Computed values

We ran r²SCAN on HSE06 geometries on the (Ca_Ga + Mg_Ga) complex in GaN (charge 0, spin 1, about C1 symmetry, nucleus: N with 2 Ga at 1.93 Å, 1 Mg at 2.09 Å and 1 Ca at 2.23 Å, with the most spin) and found that its ¹⁴N nuclear quadrupole coupling constant is 4.13 MHz and its spin density integrated over the atom's Voronoi cell is 0.722 electrons.